Computed values

Si-on-C substitution near the SiO2/4H-SiC interface in polar-face model 3, 0.7 Å from the SiO2/4H-SiC(0001) interface (Si face, interface 1), on the SiC side, site bonded to 4 Si | r²SCAN (remark: one site in one model; one charge is only metastable; the same calculation in HSE06 missed its lab check) | transition level above valence band of 4H-SiC (+2/0) -0.35 eV